First-principles data

compound & space group & case & functional & remark & result & lab value \\
\hline
Nb$_{6}$Cr & C2/m & (010) in-plane biaxial strain of +1% & r²SCAN & - & density of states within about 0.2 eV of the Fermi energy 1.224 states/eV per atom; energy relative to the unstrained structure 2.292 meV atom⁻¹; mean in-plane stress σ$_{∥}$ (positive = tensile) 2.105 GPa & - \\
La$_{4}$AsTe$_{3}$ & R-3m & - & OFR2 & doubtful: the k-mesh, or the interpolation on it, may be too coarse & density of states within about 0.2 eV of the Fermi energy 0.550 states/eV per atom & - \\
AuHg$_{4}$ & I4/m & - & HSE & - & density of states within about 0.2 eV of the Fermi energy 0.263 states/eV per atom & - \\
GeSnC & P-3m1 & - & optB88-vdW & - & density of states within about 0.2 eV of the Fermi energy 0.114 states/eV per atom & - \\
Nb$_{2}$Mo$_{5}$ & I4/mmm & +1.6% [110] uniaxial strain & r²SCAN & - & density of states within about 0.2 eV of the Fermi energy 0.507 states/eV per atom; energy relative to the unstrained structure 2.946 meV atom⁻¹; uniaxial stress (+ tensile, − compressive) 3.632 GPa & - \\
Ni$_{2}$PtAl$_{3}$ & P3m1 & (10-10) in-plane biaxial strain of +1% & rVV10 & - & density of states within about 0.2 eV of the Fermi energy 0.537 states/eV per atom; energy relative to the unstrained structure 1.787 meV atom⁻¹; mean in-plane stress σ$_{∥}$ (positive = tensile) 2.136 GPa & - \\
CoFe & Pmma & - & PBEsol+SOC & not the ground state & density of states within about 0.2 eV of the Fermi energy 1.794 states/eV per atom; maximum spin magnetic moment on a single atom 0.889 Bohr magnetons; max. abs. orbital moment on a single atom 0.023 Bohr magnetons & Fe0.5Co0.5 (B2, Pm-3m): ordered moment = 3 μB (for Fe, ordered alloy, approximate value, polarised neutron diffraction) \\
UCuGa & P63/mmc & - & HSE & - & density of states within about 0.2 eV of the Fermi energy 0.451 states/eV per atom; electron spin polarization in an energy window around E$_{F}$ 9.10 %; maximum spin magnetic moment on a single atom 2.166 Bohr magnetons & - \\
fcc Ir & - & - & DFT-LDA & - & density of states within about 0.2 eV of the Fermi energy 0.869 states/eV per atom; average band velocity magnitude at E$_{F}$ 8.236 10⁵ m/s & - \\
PdNi$_{2}$InSb & P3m1 & +3% equibiaxial strain in (0001), other strain components zero & r²SCAN & - & density of states within about 0.2 eV of the Fermi energy 0.547 states/eV per atom; energy relative to the unstrained structure 28.56 meV atom⁻¹; mean in-plane stress σ$_{∥}$ (positive = tensile) 8.585 GPa & - \\
W$_{2}$Zr$_{3}$N$_{5}$ & P-6m2 & - & TM & - & density of states within about 0.2 eV of the Fermi energy 0.256 states/eV per atom & - \\
Ce2AgAuSn2 & P3m1 & - & PBEsol+SOC & - & density of states within about 0.2 eV of the Fermi energy 2.566 states/eV per atom; maximum spin magnetic moment on a single atom 0.823 Bohr magnetons; max. abs. orbital moment on a single atom 0.677 Bohr magnetons & - \\
K$_{2}$IrBr$_{6}$ & Fm-3m & - & HSE & - & density of states within about 0.2 eV of the Fermi energy 0.824 states/eV per atom & - \\
NiNb$_{4}$ & C2/m & using the WNb$_{4}$ cell parameters & r²SCAN & - & density of states within about 0.2 eV of the Fermi energy 1.131 states/eV per atom & - \\
TaSn$_{2}$S$_{4}$Se$_{2}$ & C2/m & - & vdW-DF3-opt2 & - & density of states within about 0.2 eV of the Fermi energy 0.272 states/eV per atom & - \\
AuNi4In & Cmmm & - & r²SCAN & - & density of states within about 0.2 eV of the Fermi energy 1.232 states/eV per atom; polycrystalline shear modulus in the Voigt-Reuss-Hill approximation 50.24 GPa; E$_{VRH}$ 137.7 GPa; Voigt-Reuss-Hill Poisson ratio ν$_{VRH}$ 0.371; longitudinal sound velocity v$_{l}$ (polycrystalline) 4.595 km s⁻¹; transverse elastic wave velocity in the polycrystal 2.082 km s⁻¹ & - \\
A15 V$_{3}$Au & Pm-3n & - & optB88-vdW & - & density of states within about 0.2 eV of the Fermi energy 1.782 states/eV per atom & - \\
Au2Al & P63/mmc & - & revTPSS & - & density of states within about 0.2 eV of the Fermi energy 0.230 states/eV per atom & - \\
Ni$_{3}$Ag$_{2}$Cu$_{2}$ & I4mm & - & r²SCAN & - & density of states within about 0.2 eV of the Fermi energy 0.736 states/eV per atom; electron spin polarization in an energy window around E$_{F}$ -52.26 %; maximum spin magnetic moment on a single atom 0.705 Bohr magnetons & - \\
Au4Ga3Sb & I4/mmm & on the lattice of Au4Sn3Sb & r²SCAN & - & density of states within about 0.2 eV of the Fermi energy 0.406 states/eV per atom & - \\
Mg$_{6}$SnAl & P4/mmm & - & r²SCAN & - & density of states within about 0.2 eV of the Fermi energy 0.394 states/eV per atom; polycrystalline shear modulus in the Voigt-Reuss-Hill approximation 26.28 GPa; E$_{VRH}$ 66.89 GPa; C$_{11}$ 85.86 GPa; C$_{12}$ 27.81 GPa; C$_{13}$ 31.20 GPa & - \\
PbCdSnTe$_{3}$ & P3m1 & - & MS1 & - & density of states within about 0.2 eV of the Fermi energy 0.066 states/eV per atom & - \\
IrSn$_{2}$ & Fm-3m & (110) in-plane biaxial strain of +1.5% & MS1 & - & density of states within about 0.2 eV of the Fermi energy 0.416 states/eV per atom; average band velocity magnitude at E$_{F}$ 7.588 10⁵ m/s; energy relative to the unstrained structure 4.654 meV atom⁻¹; mean in-plane stress σ$_{∥}$ (positive = tensile) 2.621 GPa & - \\
CoNiInSb & Pmma & - & PBEsol+SOC & - & density of states within about 0.2 eV of the Fermi energy 0.749 states/eV per atom; maximum spin magnetic moment on a single atom 0.714 Bohr magnetons; max. abs. orbital moment on a single atom 0.056 Bohr magnetons & - \\
BaRh$_{2}$O$_{6}$ & P-31m & - & HSE & doubtful: the average over energy may be far from the value at the Fermi level itself, and can even change the other way & density of states within about 0.2 eV of the Fermi energy 0.118 states/eV per atom & - \\
RbTlZn$_{2}$Bi$_{2}$ & P-3m1 & - & HSE & - & density of states within about 0.2 eV of the Fermi energy 0.037 states/eV per atom & - \\
Ti$_{2}$VSi$_{3}$ & Amm2 & +1% equibiaxial strain in (010), other strain components zero & GGA-PBEsol & - & density of states within about 0.2 eV of the Fermi energy 0.661 states/eV per atom; energy relative to the unstrained structure 2.863 meV atom⁻¹; mean in-plane stress σ$_{∥}$ (positive = tensile) 3.273 GPa & - \\
FeAg$_{3}$ & Pm-3m & - & TM & not the ground state & density of states within about 0.2 eV of the Fermi energy 1.675 states/eV per atom; average band velocity magnitude at E$_{F}$ 1.956 10⁵ m/s; electron spin polarization in an energy window around E$_{F}$ -80.31 %; maximum spin magnetic moment on a single atom 3.099 Bohr magnetons & - \\
Ta$_{2}$MnRu & P4/mmm & - & r²SCAN & - & density of states within about 0.2 eV of the Fermi energy 0.597 states/eV per atom; average band velocity magnitude at E$_{F}$ 3.527 10⁵ m/s; maximum spin magnetic moment on a single atom 0.000 Bohr magnetons & - \\
Y3SiN & Cmcm & +1% biaxial strain in the (001) plane & WC & - & density of states within about 0.2 eV of the Fermi energy 0.907 states/eV per atom & - \\
Mg6CdAl & P4/mmm & on the lattice of Mg6InAl & HSE & - & density of states within about 0.2 eV of the Fermi energy 0.353 states/eV per atom & - \\
NiRuF$_{6}$ & P312 & - & GGA-PBEsol & - & density of states within about 0.2 eV of the Fermi energy 0.608 states/eV per atom; electron spin polarization in an energy window around E$_{F}$ -99.89 %; maximum spin magnetic moment on a single atom 1.688 Bohr magnetons & - \\